Computed values

Compound & Symmetry & Method & Maximum p-type thermoelectric figure of merit at 600 K (κ$_{L}$ scaled from 300 K) \\
\hline
RhTe$_{6}$I$_{3}$ & R-3c, rhombohedral & derived from AMSET without the carriers' screening of phonons (r²SCAN's bands fitted to HSE06's, with spin-orbit coupling), and from the phonons' Boltzmann equation (r²SCAN+rVV10) & 1.224 \\
CuPt-ordered InGaP2 & R3m & derived from AMSET without the carriers' screening of phonons (r²SCAN's bands fitted to HSE06's, with spin-orbit coupling), and from the phonons' Boltzmann equation (r²SCAN+rVV10) & 0.083 \\